First-principles data

- LaAu2Cd2 (space group I4/mmm): DFT (r2SCAN) magnetization M 0.00 μ_B/atom